Calculated properties

Task: estimate the DFT (LDA) result for Sr2CN2F2 (space group P-3m1) (remark: doubtful: it includes the strain energy of another functional's geometry).
Answer: formation energy from the elements -2.38 eV/atom